Relaxed structures from a DFT study of the aqueous half-reaction [SbOF4(OH)]²⁻ + 2 H⁺ + 2 e⁻ ⇌ [SbF4(OH)]²⁻ + H2O

They can include metastable forms and fragments. Learned potentials proposed many of the starting structures.

A dissolved species (4 F, 1 H, 2 O and 1 Sb atoms, charge -2, singlet), relaxed in B3LYP-D4 in a continuum of water:
8
pbc="F F F"
Sb 0.295 0.139 -0.236
F 1.871 -0.69 0.674
F -1.502 0.785 -0.871
F 0.056 -1.537 -1.32
F 0.387 1.692 1.039
O 1.285 1.014 -1.57
O -0.724 -0.804 1.197
H -1.668 -0.599 1.086

A dissolved species (4 F, 1 H, 2 O and 1 Sb atoms, charge -2, singlet), relaxed in B3LYP-D4 in a continuum of water:
8
pbc="F F F"
Sb -0.043 0.24 0.131
F -0.554 -0.709 1.818
F -0.009 1.216 -1.616
F -1.877 -0.268 -0.444
F -1.008 1.831 0.87
O 1.66 0.793 0.711
O 0.434 -1.491 -0.768
H 1.397 -1.611 -0.702

A dissolved species (4 F, 1 H, 2 O and 1 Sb atoms, charge -2, singlet), relaxed in B3LYP-D4 in a continuum of water:
8
pbc="F F F"
Sb 0.081 0.263 -0.239
F -1.72 1.037 0.168
F 0.177 0.04 1.745
F 1.966 -0.409 -0.173
F 0.83 2.067 0.202
O -0.65 -1.602 -0.257
O 0.023 0.552 -2.096
H -0.707 -1.948 0.649

A dissolved species with 12 outer waters (4 F, 25 H, 14 O and 1 Sb atoms, charge -2, singlet), relaxed in B3LYP-D4 in a continuum of water:
44
pbc="F F F"
Sb -0.309 -0.214 1.059
F -2.178 -0.433 1.718
F 0.163 -1.303 2.666
F 1.664 -0.05 0.832
F -0.165 1.252 2.408
O -0.302 -1.911 0.054
O -0.744 0.982 -0.344
H -0.782 -2.652 0.514
O -3.697 -1.363 -1.987
H -2.789 -1.641 -2.259
H -3.588 -0.413 -1.736
O 4.126 2.174 1.859
H 3.236 2.606 1.899
H 4.741 2.85 2.175
O -3.918 -2.285 0.596
H -3.878 -2.017 -0.357
H -3.425 -1.575 1.052
O 0.146 0.439 -2.778
H -0.166 1.16 -3.345
H -0.226 0.636 -1.865
O -1.074 -2.057 -2.571
H -0.682 -1.212 -2.884
H -0.797 -2.067 -1.623
O 0.854 3.112 -0.711
H 1.62 2.659 -1.109
H 0.223 2.357 -0.539
O -1.796 -3.927 1.094
H -1.767 -4.693 0.502
H -2.644 -3.459 0.877
O 1.619 3.32 1.918
H 1.378 3.35 0.958
H 1.03 2.619 2.26
O -3.269 1.224 -1.105
H -2.32 1.145 -0.789
H -3.245 1.889 -1.809
O 0.582 -0.324 5.215
H 0.434 -0.657 4.307
H 0.784 -1.117 5.733
O 2.636 0.893 -1.617
H 2.394 0.554 -0.732
H 1.833 0.709 -2.158
O 4.758 -0.556 -2.61
H 4.008 -0.024 -2.247
H 5.531 0.021 -2.523

A dissolved species (4 F, 1 H, 1 O and 1 Sb atoms, charge -2, singlet), relaxed in B3LYP-D4 in a continuum of water:
7
pbc="F F F"
Sb 0.058 -0.102 -0.789
F 0.798 1.947 -0.777
F -0.79 -2.064 -0.389
F -1.929 0.653 -1.054
F 1.912 -0.745 0.164
O -0.414 0.277 1.16
H 0.366 0.034 1.685

A dissolved species with 12 outer waters (4 F, 25 H, 13 O and 1 Sb atoms, charge -2, singlet), relaxed in B3LYP-D4 in a continuum of water:
43
pbc="F F F"
Sb 0.014 0.977 -1.57
F 0.279 2.929 -0.801
F -0.718 -1.127 -2.089
F -1.926 1.614 -2.056
F 2.046 0.464 -0.527
O -0.755 0.543 0.233
H -0.443 -0.31 0.619
O 3.967 2.224 -1.113
H 3.272 1.558 -0.898
H 4.793 1.719 -1.134
O 0.112 -1.796 1.493
H 0.997 -1.416 1.727
H 0.273 -2.371 0.709
O 4.348 -2.423 1.016
H 3.896 -2.337 0.136
H 4.135 -3.318 1.32
O -1.88 2.174 2.077
H -1.446 1.558 1.431
H -1.76 3.054 1.655
O -1.581 4.442 0.422
H -2.389 4.162 -0.066
H -0.858 3.957 -0.04
O -4.48 1.805 1.336
H -5.056 2.279 1.954
H -3.563 1.914 1.702
O -0.997 -3.202 3.574
H -0.302 -3.793 3.902
H -0.572 -2.709 2.829
O 2.495 -0.513 1.931
H 3.191 -1.181 1.739
H 2.359 -0.062 1.065
O -3.739 3.272 -0.943
H -3.115 2.648 -1.378
H -4.098 2.765 -0.18
O 0.49 -3.099 -0.915
H -0.032 -2.419 -1.421
H 0.138 -3.964 -1.171
O -1.91 -1.257 -4.462
H -1.455 -1.238 -3.586
H -1.576 -2.056 -4.896
O 2.99 -1.944 -1.311
H 2.682 -1.036 -1.083
H 2.172 -2.483 -1.232
